First-principles data

IrAl in #221, atomic site-swapping disorder, long-range order parameter S = 0.91, with 1 fully ordered and 0 fully disordered, static lattice, directionally averaged by LDA + Kubo-Greenwood on PBEsol geometries (remark: not checked against measurements; over 15% unsure, as the sampled cells differ; spin-orbit coupling, which is left out, would probably raise it; a cell changed shape, which a film might not allow) -> residual resistivity ρ0 170 μΩ cm